a shorted capacitor of tetragonal (P4mm) KNbO3 (001) between SrO-ended SrIrO3(001) electrodes, 17 cation planes thick, ending in NbO2, cubic perovskite SrIrO3 strained to fit the film, abrupt single-domain model by r²SCAN+rVV10 (remark: this method missed its lab check; sensitive to the k-mesh; carriers spilled into the film in r2SCAN+rVV10, so barriers and fields reflect a pinned band edge, not the interface; includes any change in the interface's bonding) → change in the electron barrier on polarization switching (pointing away from the electrode minus toward it) 0.59 eV, change in the electron barrier on polarization switching (pointing away from the electrode minus toward it, scaled to a thick film) 0.84 eV, effective screening length 0.099 Å
short-circuited Ru/wz-Al₀.₈₆Sc₀.₁₄N/Ru heterostructure with all layers (0001)-oriented, 8 cation layers thick, ordered alloy with zigzag minority-cation chains, hcp Ru strained to match the film, single domain, abrupt interfaces by PBEsol with a finer k-mesh on r²SCAN+rVV10 geometries (remark: the same calculation in r2SCAN+rVV10 missed its lab check; includes any change in the interface's bonding) → change in the electron barrier on polarization switching (pointing away from the electrode minus toward it) -0.31 eV
NiSi₂/Al₀.₆₇Sc₀.₃₃N/NiSi₂ stack in short circuit ((0001)-oriented wurtzite film, Si-terminated (111) electrodes), 8 cation planes thick, ordered alloy with zigzag chains of the rarer cation, fluorite-type NiSi2 strained to fit the film, abrupt single-domain model by LDA on r²SCAN+rVV10 geometries (remark: the same calculation in r2SCAN+rVV10 missed its lab check; includes any change in the interface's bonding) → change in the electron barrier on polarization switching (pointing away from the electrode minus toward it) -0.07 eV
a shorted capacitor of tetragonal (P4mm) BaTiO3 (001) between O-ended RuO2(110) electrodes, 11 cation planes thick, ending in TiO2, rutile RuO2 strained to fit the film, abrupt single-domain model by TASK on r²SCAN+rVV10 geometries (remark: the same calculation in r2SCAN+rVV10 missed its lab check; sensitive to spin; includes any change in the interface's bonding) → change in the electron barrier on polarization switching (pointing away from the electrode minus toward it) 0.01 eV
zero-bias MIM junction of FE HfO₂(001) (Pca2_1) with Ta(110) on both sides, 8 cation layers thick, bcc Ta strained to match the film, single domain with abrupt interfaces, polarization relative to cubic fluorite by PBEsol with a finer k-mesh on r²SCAN+rVV10 geometries (remark: the same calculation in r2SCAN+rVV10 missed its lab check; includes any change in the interface's bonding) → change in the electron barrier on polarization switching (pointing away from the electrode minus toward it) -0.42 eV
polar o-phase (Pca21) Hf₀.₅Zr₀.₅O₂(001) capacitor with LaO-terminated LaNiO₃(001) top and bottom electrodes shorted together, 8 cation planes thick, ordered alloy, cubic perovskite LaNiO3 strained to fit the film, abrupt single-domain model, polarization counted from cubic fluorite by r²SCAN+rVV10 (remark: this method missed its lab check; the electrode is strained by up to 6.2%; an electrode reconstructed; includes any change in the interface's bonding) → change in the electron barrier on polarization switching (pointing away from the electrode minus toward it) 0.33 eV, change in the electron barrier on polarization switching (pointing away from the electrode minus toward it, scaled to a thick film) 0.35 eV, effective screening length 0.028 Å
a shorted capacitor of tetragonal (P4mm) BaTiO3 (001) between RuO2-ended SrRuO3(001) electrodes, 17 cation planes thick, ending in BaO, cubic perovskite SrRuO3 strained to fit the film, abrupt single-domain model, with Pb in place of all the outermost cations at its top interface, at the bottom electrode by LDA on r²SCAN+rVV10 geometries (remark: the same calculation in r2SCAN+rVV10 missed its lab check; sensitive to spin; a band edge may be pinned at the Fermi level; a band edge is near the Fermi level in r2SCAN+rVV10, so carriers may spill into the film; includes any change in the interface's bonding) → change in the electron barrier on polarization switching (pointing away from the electrode minus toward it) 0.75 eV
a shorted capacitor of tetragonal (P4mm) PbZr0.5Ti0.5O3 (001) between IrO2-ended SrIrO3(001) electrodes, 17 cation planes thick, ending in PbO, ordered alloy, cubic perovskite SrIrO3 strained to fit the film, abrupt single-domain model by PBEsol with a finer k-mesh on r²SCAN+rVV10 geometries (remark: the same calculation in r2SCAN+rVV10 missed its lab check; sensitive to spin; includes any change in the interface's bonding) → change in the electron barrier on polarization switching (pointing away from the electrode minus toward it) 1.10 eV
polar o-phase (Pca21) HfO₂(001) capacitor with NiO₂-terminated LaNiO₃(001) top and bottom electrodes shorted together, 8 cation planes thick, cubic perovskite LaNiO3 strained to fit the film, abrupt single-domain model, polarization counted from cubic fluorite by LDA on r²SCAN+rVV10 geometries (remark: the same calculation in r2SCAN+rVV10 missed its lab check; the electrode is strained by up to 6.6%; an electrode reconstructed; a band edge is near the Fermi level in r2SCAN+rVV10, so carriers may spill into the film; includes any change in the interface's bonding) → change in the electron barrier on polarization switching (pointing away from the electrode minus toward it) 0.20 eV
tetragonal-phase (P4mm) PbTiO₃(001) with RuO₂-terminated SrRuO₃(001) top and bottom contacts shorted together, film: 9 cation layers, termination: PbO, electrodes: SrRuO₃ (cubic perovskite) strained to the film, model: abrupt single-domain by PBEsol on r²SCAN+rVV10 geometries (remark: the same calculation in r2SCAN+rVV10 missed its lab check; the film is so thin that its interfaces distort its middle; a band edge may be pinned at the Fermi level; includes any change in the interface's bonding) → change in the electron barrier on polarization switching (pointing away from the electrode minus toward it) 0.55 eV
metal-ferroelectric-metal stack of (001)-oriented P4mm PbTiO₃ and Ag(001) electrodes at zero bias, 17 cation planes thick, ending in TiO2, fcc Ag strained to fit the film, abrupt single-domain model by PBEsol on r²SCAN+rVV10 geometries (remark: the same calculation in r2SCAN+rVV10 missed its lab check; the electrode is strained by up to 5.0%; carriers spilled into the film in r2SCAN+rVV10, so barriers and fields reflect a pinned band edge, not the interface; includes any change in the interface's bonding) → change in the electron barrier on polarization switching (pointing away from the electrode minus toward it) 1.09 eV
TiN/Al₀.₆₇Sc₀.₃₃N/TiN stack in short circuit ((0001)-oriented wurtzite film, Ti-terminated (111) electrodes), 8 cation planes thick, ordered alloy with zigzag chains of the rarer cation, at +2% biaxial strain, rock-salt TiN strained to fit the film, abrupt single-domain model by TASK on r²SCAN+rVV10 geometries (remark: the same calculation in r2SCAN+rVV10 missed its lab check; includes any change in the interface's bonding) → change in the electron barrier on polarization switching (pointing away from the electrode minus toward it) -1.17 eV
zero-bias MIM junction of FE Hf₀.₅Zr₀.₅O₂(001) (Pca2_1) with Mo(110) on both sides, 8 cation planes thick, ordered alloy, bcc Mo strained to fit the film, single domain, polarization counted from cubic fluorite, with Si in place of all the outermost cations at its top interface, at the top electrode by r²SCAN+rVV10 (remark: this method missed its lab check; an interface reacted; includes any change in the interface's bonding) → change in the electron barrier on polarization switching (pointing away from the electrode minus toward it) 0.64 eV, change in the electron barrier on polarization switching (pointing away from the electrode minus toward it, scaled to a thick film) 0.70 eV, effective screening length 0.057 Å
(0001)-oriented wurtzite Al₀.₆₇Sc₀.₃₃N between shorted (111)-oriented platinum electrodes, 12 cation monolayers, chemically ordered with zigzag rows of the minor cation, single-domain state, abrupt contacts to fcc Pt strained onto the film by LDA on r²SCAN+rVV10 geometries (remark: the same calculation in r2SCAN+rVV10 missed its lab check; includes any change in the interface's bonding) → change in the electron barrier on polarization switching (pointing away from the electrode minus toward it) -0.29 eV
NiSi₂/GaN/NiSi₂ stack in short circuit ((0001)-oriented wurtzite film, Si-terminated (111) electrodes), 8 cation monolayers, fluorite-structured NiSi₂ epitaxially strained to the film, atomically sharp interfaces, single domain by LDA on r²SCAN+rVV10 geometries (remark: the same calculation in r2SCAN+rVV10 missed its lab check; carriers spilled into the film in r2SCAN+rVV10, so barriers and fields reflect a pinned band edge, not the interface; includes any change in the interface's bonding) → change in the electron barrier on polarization switching (pointing away from the electrode minus toward it) -0.98 eV
a shorted capacitor of polar (Pca21) Hf0.5Zr0.5O2 (001) between W(110) electrodes, 8 cation planes thick, ordered alloy, at +1% biaxial strain, bcc W strained to fit the film, abrupt single-domain model, polarization counted from cubic fluorite by PBEsol on r²SCAN+rVV10 geometries (remark: the same calculation in r2SCAN+rVV10 missed its lab check; includes any change in the interface's bonding) → change in the electron barrier on polarization switching (pointing away from the electrode minus toward it) -0.27 eV
a shorted capacitor of polar (Pca21) Hf0.5Zr0.5O2 (001) between Si-ended CoSi2(001) electrodes, 10 cation planes thick, ordered alloy, fluorite-type CoSi2 strained to fit the film, abrupt single-domain model, polarization counted from cubic fluorite by LDA on r²SCAN+rVV10 geometries (remark: the same calculation in r2SCAN+rVV10 missed its lab check; the electrode is strained by up to 5.1%; includes any change in the interface's bonding) → change in the electron barrier on polarization switching (pointing away from the electrode minus toward it) 0.02 eV
(0001)-oriented wurtzite AlN between shorted (001)-oriented copper electrodes, 8 cation layers thick, fcc Cu strained to match the film, abrupt interfaces, single domain by RPBE on r²SCAN+rVV10 geometries (remark: the same calculation in r2SCAN+rVV10 missed its lab check; the electrode is strained by up to 6.4%; includes any change in the interface's bonding) → change in the electron barrier on polarization switching (pointing away from the electrode minus toward it) 0.81 eV
TiN/AlN/TiN stack in short circuit ((0001)-oriented wurtzite film, Ti-terminated (111) electrodes), 10 cation monolayers, single-domain state, abrupt contacts to rs-TiN strained onto the film by spin-polarized r²SCAN+rVV10 on geometries relaxed without spin (remark: the same calculation in r2SCAN+rVV10 missed its lab check; sensitive to spin; includes any change in the interface's bonding) → change in the electron barrier on polarization switching (pointing away from the electrode minus toward it) -0.24 eV
slab of Pca2_1 HfO₂(001) in contact on both sides with the Si face of short-circuited WSi₂(001) electrodes, 8 cation planes thick, tetragonal WSi2 strained to fit the film, abrupt single-domain model, polarization counted from cubic fluorite by RPBE on r²SCAN+rVV10 geometries (remark: the same calculation in r2SCAN+rVV10 missed its lab check; includes any change in the interface's bonding) → change in the electron barrier on polarization switching (pointing away from the electrode minus toward it) -0.64 eV
a shorted capacitor of wurtzite AlN (0001) between Pt(001) electrodes, 8 cation planes thick, fcc Pt strained to fit the film, abrupt single-domain model by TASK on r²SCAN+rVV10 geometries (remark: the same calculation in r2SCAN+rVV10 missed its lab check; includes any change in the interface's bonding) → change in the electron barrier on polarization switching (pointing away from the electrode minus toward it) -0.20 eV
MFM capacitor of tetragonal (P4mm) BaTiO₃ (001) with its TiC(001) top and bottom electrodes shorted, 17 cation planes thick, ending in TiO2, rock-salt TiC strained to fit the film, abrupt single-domain model by PBEsol on r²SCAN+rVV10 geometries (remark: the same calculation in r2SCAN+rVV10 missed its lab check; the electrode is strained by up to 8.2%; carriers spilled into the film in r2SCAN+rVV10, so barriers and fields reflect a pinned band edge, not the interface; includes any change in the interface's bonding) → change in the electron barrier on polarization switching (pointing away from the electrode minus toward it) 0.72 eV
a shorted capacitor of wurtzite Al0.67Sc0.33N (0001) between Al(111) electrodes, 6 cation planes thick, ordered alloy with zigzag chains of the rarer cation, fcc Al strained to fit the film, abrupt single-domain model by TASK on r²SCAN+rVV10 geometries (remark: the same calculation in r2SCAN+rVV10 missed its lab check; the film is so thin that its interfaces distort its middle; an electrode reconstructed; includes any change in the interface's bonding) → change in the electron barrier on polarization switching (pointing away from the electrode minus toward it) -0.24 eV
a shorted capacitor of wurtzite AlN (0001) between B-ended TiB2(0001) electrodes, 8 cation planes thick, AlB2-type TiB2 strained to fit the film, abrupt single-domain model by TASK on r²SCAN+rVV10 geometries (remark: the same calculation in r2SCAN+rVV10 missed its lab check; includes any change in the interface's bonding) → change in the electron barrier on polarization switching (pointing away from the electrode minus toward it) -1.34 eV